DFT results

Task: estimate the DFT (r2SCAN) result for InP (indium(III) phosphide) (space group F-43m) ((111)[11-2] shear at a constant hydrostatic pressure of 8 GPa, other stress components relaxed, stress and strain relative to the hydrostatic state).
Answer: ρv² of the slowest elastic wave under 24.5% shear strain 5.2 GPa

Task: estimate the DFT (r2SCAN) result for RuAl (space group Pm-3m) (in tension along [111], other stresses relaxed) (remark: run without spin, though a magnetic state lies lower at the highest stress; past the first instability in r2SCAN).
Answer: smallest Christoffel matrix eigenvalue ρv² over all directions at 15% tensile strain 24.8 GPa

Q: What does DFT (r2SCAN) give for Al3Sc (scandium trialuminide) (space group Pm-3m) (L12 structure, in shear on (111) along [1-10], other stresses relaxed)?
A: The ρv² of the slowest elastic wave under 17.5% shear strain is 9.2 GPa.

Q: What does DFT (r2SCAN) give for W (tungsten) (space group Im-3m) (compressed along the [111] axis, cell otherwise free to relax) (remark: past the first instability in r2SCAN)?
A: The stiffness of the softest long-wavelength acoustic mode at 18% compressive strain is -8.9 GPa, the stiffness of the softest long-wavelength acoustic mode at 20% compressive strain is -57.0 GPa and the stiffness of the softest long-wavelength acoustic mode at 30% compressive strain is -495.6 GPa.

Task: estimate the DFT (r2SCAN) result for Ir (iridium) (space group Fm-3m) (under (111)[1-10] shear, all other stress components relaxed) (remark: past the first instability in r2SCAN).
Answer: ρv² of the slowest elastic wave under 12.2% shear strain 66.9 GPa and ρv² of the slowest elastic wave under 14% shear strain 21.3 GPa

Task: estimate the DFT (r2SCAN) result for Si (space group Fd-3m) (in uniaxial strain normal to (111), lateral lattice held).
Answer: smallest Christoffel matrix eigenvalue ρv² over all directions at 15% tensile strain 37.4 GPa

Task: estimate the DFT (r2SCAN) result for ZrB2 (zirconium diboride) (space group P6/mmm) (AlB2 prototype, fully relaxed shear in the (11-22)[11-2-3] slip system) (remark: past the first instability in r2SCAN).
Answer: ρv² of the slowest elastic wave under 21% shear strain -113.5 GPa and ρv² of the slowest elastic wave under 31.5% shear strain -3284.4 GPa

Q: What does DFT (r2SCAN) give for ZrO2 (space group P42/nmc) (tetragonal structure, in shear on (010) along [100], other stresses relaxed)?
A: The ρv² of the slowest elastic wave under 7% shear strain is 6.1 GPa.

Task: estimate the DFT (r2SCAN) result for MoP (space group P-6m2) (WC-type structure, in tension along [2-1-10], other stresses relaxed).
Answer: smallest Christoffel matrix eigenvalue ρv² over all directions at 12.5% tensile strain 44.2 GPa

Q: What does DFT (r2SCAN) give for WSi2 (tungsten disilicide) (space group I4/mmm) (C11b crystal, pulled along [001], hydrostatic confining pressure held at 4 GPa, other stresses relaxed, stress and strain exclude the hydrostatic preload)?
A: The smallest Christoffel matrix eigenvalue ρv² over all directions at 5% tensile strain is 167.4 GPa and the smallest Christoffel matrix eigenvalue ρv² over all directions at 7.5% tensile strain is 138.8 GPa.

Task: estimate the DFT (r2SCAN) result for MgO (magnesia) (space group Fm-3m) (under (111)[-1-12] shear, all other stress components relaxed) (remark: past the first instability in r2SCAN).
Answer: ρv² of the slowest elastic wave under 17.5% shear strain 39.8 GPa and ρv² of the slowest elastic wave under 21% shear strain 21.9 GPa

Q: What does DFT (r2SCAN) give for AlN (space group P63mc) (wurtzite structure, in uniaxial strain normal to (11-20), lateral lattice held)?
A: The smallest Christoffel matrix eigenvalue ρv² over all directions at 15% tensile strain is 76.9 GPa and the smallest Christoffel matrix eigenvalue ρv² over all directions at 21% tensile strain is 51.5 GPa.

Task: estimate the DFT (r2SCAN) result for Pt2Si (diplatinum silicide) (space group I4/mmm) (tensile axis ∥ [110], all other σ_ij = 0).
Answer: smallest Christoffel matrix eigenvalue ρv² over all directions at 2.1% tensile strain 7.3 GPa

Q: What does DFT (r2SCAN) give for Si3N4 (silicon nitride) (space group P63/m) (beta-Si3N4 structure type, [2-1-10] compression test, cell otherwise relaxed) (remark: the structure may change to another form before the highest stress)?
A: The stiffness of the softest long-wavelength acoustic mode at 24% compressive strain is 25.2 GPa.

Task: estimate the DFT (r2SCAN) result for TiSi2 (space group Fddd) (C54 structure, axes b < a < c, in tension along [100], other stresses relaxed).
Answer: smallest Christoffel matrix eigenvalue ρv² over all directions at 10% tensile strain 54.5 GPa

Q: What does DFT (r2SCAN) give for HfO2 (hafnium dioxide) (space group P21/c) (baddeleyite, a < b < c, β = 100°, uniaxial tensile stress along [100])?
A: The smallest Christoffel matrix eigenvalue ρv² over all directions at 11.2% tensile strain is 32.4 GPa.